{"compound": "alpha-quartz SiO2", "space_group": "P3221", "system": "Ge on Si's site next to a vacancy of O, charge -1, spin 1/2, about C1 symmetry, nucleus: O with 2 Si at 1.60 to 1.65 Å, 3.67 Å from the atom with the most spin", "method": "DD-PBE0 on HSE06 geometries", "remark": "a lower, rearranged state exists", "¹⁷O A_iso [MHz]": -34.7, "axial component of the ¹⁷O hyperfine tensor, (A∥ − A_iso)/2 [MHz]": -3.73, "oxygen-17 quadrupole coupling constant (QCC) [MHz]": -5.34, "Voronoi spin population of the atom [electrons]": 0.023}
{"compound": "InGaZnO4", "space_group": "P2/m", "system": "Li on Zn's site, Ga and Zn ordered in rows, charge 0, spin 1/2, about C1 symmetry, nucleus: O with 2 Ga at 1.86 to 2.12 Å and 2 Zn at 2.03 to 2.04 Å, 2.64 Å from the atom with the most spin", "method": "r2SCAN on HSE06 geometries", "remark": "in a test radical the isotropic part was over 25% off the all-electron value", "¹⁷O A_iso [MHz]": -6.33, "axial component of the ¹⁷O hyperfine tensor, (A∥ − A_iso)/2 [MHz]": -11.6}
{"compound": "baddeleyite (ZrO₂)", "system": "La substituting for Zr, charge +1, spin 1, about C1 symmetry, nucleus: O with 3 Zr at 2.09 to 2.28 Å and 1 O at 2.29 Å, 2.29 Å from the atom with the most spin", "method": "r2SCAN on HSE06 geometries", "remark": "a lower, rearranged state exists; in a test radical the isotropic part was over 25% off the all-electron value", "¹⁷O A_iso [MHz]": -36.0, "axial component of the ¹⁷O hyperfine tensor, (A∥ − A_iso)/2 [MHz]": -33.1}
{"compound": "tetragonal SrTiO₃", "system": "Sr vacancy defect, charge -1, spin 1/2, about C1 symmetry, nucleus: O with 2 Ti at 1.86 to 1.98 Å and 3 Sr at 2.68 to 2.83 Å, 2.79 Å from the atom with the most spin, mean of 2 alike", "method": "r2SCAN on HSE06 geometries", "remark": "this charge is never the stable one; some of the distortion may be the host's own; in a test radical the isotropic part was over 25% off the all-electron value", "¹⁷O A_iso [MHz]": -4.87, "axial component of the ¹⁷O hyperfine tensor, (A∥ − A_iso)/2 [MHz]": -5.51}
{"compound": "rutile SnO₂", "space_group": "P4₂/mnm", "system": "N substituting for O, charge +2, spin 1/2, about C1 symmetry, nucleus: O with 3 Sn at 2.07 to 2.09 Å, 2.55 Å from the atom with the most spin", "method": "DFT-HSE06", "remark": "this charge is never the stable one", "¹⁷O A_iso [MHz]": -4.67, "axial component of the ¹⁷O hyperfine tensor, (A∥ − A_iso)/2 [MHz]": -9.26, "oxygen-17 quadrupole coupling constant (QCC) [MHz]": 6.74, "quadrupolar asymmetry parameter η_Q": 0.25, "Voronoi spin population of the atom [electrons]": 0.048, "atomic s spin population ρ_s (PAW sphere) [electrons]": 0.001}
{"compound": "monoclinic HfO2", "space_group": "P21/c", "system": "C on O's site next to N on O's site, charge +2, spin 1/2, on the O site with 3 Hf at a mean 2.08 Å and the O site with 3 Hf at a mean 2.08 Å, about C1 symmetry, nucleus: O with 4 Hf at 2.07 to 2.31 Å, 4.05 Å from the atom with the most spin", "method": "r2SCAN on HSE06 geometries", "remark": "in a test radical the isotropic part was over 25% off the all-electron value", "¹⁷O A_iso [MHz]": -8.18, "axial component of the ¹⁷O hyperfine tensor, (A∥ − A_iso)/2 [MHz]": -2.58}
{"compound": "zincite (ZnO)", "system": "C substituting for O, charge +1, spin 3/2, about C3v symmetry, nucleus: O with 4 Zn at 1.94 to 1.99 Å, 3.22 Å from the atom with the most spin, mean of 3 alike", "method": "DFT-HSE06", "remark": "this charge is never the stable one", "¹⁷O A_iso [MHz]": -4.14, "axial component of the ¹⁷O hyperfine tensor, (A∥ − A_iso)/2 [MHz]": -2.75, "oxygen-17 quadrupole coupling constant (QCC) [MHz]": -0.54, "quadrupolar asymmetry parameter η_Q": 0.86, "Voronoi spin population of the atom [electrons]": 0.043, "atomic s spin population ρ_s (PAW sphere) [electrons]": 0.002}
{"compound": "sinoite (Si₂N₂O)", "system": "P substituting for Si, charge -2, spin 1/2, about C1 symmetry, nucleus: O with 1 Si at 1.62 Å and 1 P at 1.63 Å, 1.63 Å from the atom with the most spin", "method": "r2SCAN on HSE06 geometries", "remark": "this charge is never the stable one; in a test radical the isotropic part was over 25% off the all-electron value", "¹⁷O A_iso [MHz]": -12.9, "axial component of the ¹⁷O hyperfine tensor, (A∥ − A_iso)/2 [MHz]": -9.66}
{"compound": "HfZrO4", "space_group": "Pc", "system": "La on Hf's site, polar orthorhombic phase, Hf and Zr in alternate (001) planes, charge +2, spin 3/2, about C1 symmetry, nucleus: O with 2 Zr at 2.09 to 2.34 Å, 1 Hf at 2.20 Å and 1 O at 2.25 Å, 2.78 Å from the atom with the most spin", "method": "PBEsol on HSE06 geometries", "remark": "a lower, rearranged state exists; the defect's images may have set the spin's place", "¹⁷O A_iso [MHz]": -10.2, "axial component of the ¹⁷O hyperfine tensor, (A∥ − A_iso)/2 [MHz]": -22.5, "oxygen-17 quadrupole coupling constant (QCC) [MHz]": -6.63, "Voronoi spin population of the atom [electrons]": 0.441}
{"compound": "alpha-Al₂O₃", "space_group": "R3̄c", "system": "complex of N substituting for O and N substituting for O, charge +1, spin 1/2, about C1 symmetry, nucleus: O with 4 Al at 1.85 to 2.00 Å, 2.68 Å from the atom with the most spin", "method": "DD-PBE0 on HSE06 geometries", "¹⁷O A_iso [MHz]": -9.16, "axial component of the ¹⁷O hyperfine tensor, (A∥ − A_iso)/2 [MHz]": -3.96, "oxygen-17 quadrupole coupling constant (QCC) [MHz]": 2.33, "Voronoi spin population of the atom [electrons]": 0.021}
{"compound": "hexagonal La2O3", "space_group": "P-3m1", "system": "F on O's site, charge 0, spin 1/2, on the O site with 6 La at a mean 2.73 Å, about C3v symmetry, nucleus: O with 4 La at 2.32 to 2.38 Å, 2.37 Å from the atom with the most spin, mean of 3 alike", "method": "DD-PBE0 on HSE06 geometries", "remark": "this charge is never the stable one; the defect's images may have set the spin's place", "¹⁷O A_iso [MHz]": -1.03, "axial component of the ¹⁷O hyperfine tensor, (A∥ − A_iso)/2 [MHz]": -3.24, "oxygen-17 quadrupole coupling constant (QCC) [MHz]": 1.00, "Voronoi spin population of the atom [electrons]": 0.063}
{"compound": "β-Ga₂O₃", "system": "Cu substituting for Ga, charge +1, spin 3/2, on the Ga site with 6 O at a mean 2.00 Å, about Cs symmetry, nucleus: O with 3 Ga at 1.88 to 2.10 Å and 1 Cu at 1.94 Å, 1.94 Å from the atom with the most spin", "method": "DD-PBE0 on HSE06 geometries", "¹⁷O A_iso [MHz]": -20.0, "axial component of the ¹⁷O hyperfine tensor, (A∥ − A_iso)/2 [MHz]": -11.8, "oxygen-17 quadrupole coupling constant (QCC) [MHz]": 2.90, "Voronoi spin population of the atom [electrons]": 0.198}